DFT results

| formula | space group | system | method | theoretical VBM–CBM gap [eV] |
|---|---|---|---|---|
| cubic Si5Ge3 | P-43m, cubic | - | PBEsol | 0.38 |
| tetragonal NiCoSi4(101) surface | P4/mmm, tetragonal | 9.3 Å thin film | LDA | 0.00 |